Simulation summary

Formula  Space group  System  Functional  Remark  Substitution energy [eV]
trigonal silver fulminate (AgNCO)  R-3  Ge on the C site, 1-in-6 replacement  LDA  doubtful: it includes the strain energy of another functional's geometry  0.00
MgHfAl2  P4/mmm  Cu substituting for Mg, 1 in 8  r²SCAN  -  -0.35
tetragonal CuSrO2  -  Ir on the Sr site, 1-in-8 replacement  r2SCAN+D3(BJ)  -  7.83
CdZn3Se2Te2  Pmm2  Cl substituting for Se (next to 4 Zn), 1 in 8  r²SCAN  -  1.23
GaFe  R-3m  Cu on the Fe site (site 1 of 3), 1-in-13 replacement  GGA-PBEsol  -  0.69
ZnMoO4  P2/c  Mg substituting for Mo, 1 in 4  r²SCAN  doubtful  7.43
Ta2GaC MAX phase  P63/mmc  As substituting for Ga, 1 in 8  LDA  doubtful: it includes the strain energy of another functional's geometry  0.34
AlLiSi  F-43m  Ge on the Si site, 1-in-16 replacement  HSE  doubtful: it includes the strain energy of another functional's geometry  -0.27
GaZn2  I4/mmm  Ge on the Ga site, 1-in-9 replacement  HSE  doubtful: the cells may differ in a second way, such as a distortion that only some of them made, so their differences needn't come from the stated change  0.58
AlTa3B8  P6/mmm  Nb on the Ta site (site 1 of 2), 1-in-12 replacement  r2SCAN+SOC  doubtful: it includes the strain energy of another functional's geometry  -0.25
orthorhombic copper germanate  Pmma  Al on the Cu site, 1-in-8 replacement  r2SCAN+D3(BJ)  not the ground state; doubtful  -5.08
SnPbSe2  P-1  Bi on the Se site (next to 2 Pb and 4 Sn), 1-in-12 replacement  PET-MAD-S 1.6 (machine-learned potential)  -  1.59
ScGe2BiSe5  P3m1  Li substituting for Ge (site 2 of 2), 1 in 8  PET-OMAD-S (machine-learned potential)  doubtful: it includes the strain energy of another functional's geometry  -1.22
magnesium orthosilicate (Mg2SiO4)  Cmc21  Ru on the Si site, 1-in-6 replacement  HSE  -  5.07
Zn2CdMg3O6  Pmm2  Cu on the Zn site (site 1 of 2), 1-in-8 replacement  r2SCAN+rVV10  doubtful: it includes the strain energy of another functional's geometry  2.56
PtNb2Si2  P4/mbm  Co on the Pt site, 1-in-6 replacement  GGA-PBEsol  -  0.58
Pb4SnS3Se2  Imm2  Ge substituting for Pb (site 4 of 4), 1 in 12  HSE  -  1.01
TaPd  P4/nmm  Ga substituting for Ta, 1 in 16  r2SCAN+SOC  -  -0.16
In3AgP2Se2  P-4m2  Tl on the In site (next to 4 P), 1-in-12 replacement  r²SCAN  -  1.06
GaCd2AgS2Se2  Cm  Cl on the Se site (next to 3 Cd and 1 Ga), 1-in-8 replacement  r2SCAN+D3(BJ)-ATM  doubtful: it includes the strain energy of another functional's geometry  0.04
ordered In0.5Ga0.5Se  P3m1  Bi on the Se site (site 4 of 4), 1-in-16 replacement  MACE-MPA-0+D3(BJ) (machine-learned potential)  -  1.65
Si7C  Pm  As substituting for Si (site 2 of 7), 1 in 28  HSE  doubtful: it includes the strain energy of another functional's geometry  0.76
Nb2SrBa3O9  P-3m1  Hf on the Nb site, 1-in-4 replacement  PET-OMat-S (machine-learned potential)  -  -0.39
ordered Cd0.25Hg0.75Te  Amm2  Bi on the Hg site (site 1 of 2), 1-in-12 replacement  r²SCAN  -  1.19
InZrTe  P4/nmm  I on the Te site, 1-in-8 replacement  r2SCAN+SOC  -  0.42
Heusler InAu2Hf  -  Sn on the In site, 1-in-8 replacement  r2SCAN+rVV10  doubtful: it includes the strain energy of another functional's geometry  0.81
Tl2ScLaSe4  P2/m  Cd on the Sc site, 1-in-4 replacement  r²SCAN  -  4.02
Bi4Sb2S2Te7  P1  Ge on the Bi site (site 3 of 4), 1-in-8 replacement  rVV10  -  0.65
HgCu2SiSe4  Pmn21  Mo on the Cu site, 1-in-8 replacement  r2SCAN+D3(BJ)  -  3.19
SiGeO4  Cmmm  Sb substituting for Si, 1 in 4  PBEsol+D3(BJ)  doubtful: it includes the strain energy of another functional's geometry  6.58
tetragonal AlPt3  P4/mbm  Co on the Al site, 1-in-8 replacement  HSE  -  2.08
tantalum disilicide (TaSi2)  P3112  Al on the Ta site, 1-in-9 replacement  PET-MAD-S 1.6 (machine-learned potential)  -  2.94